formula, space group, method, formation energy [eV per atom]
SrHf(BO3)2, P-31c, r²SCAN+rVV10, -3.24
NaHf6TaC6Bi2, P-3m1, r2SCAN, -0.84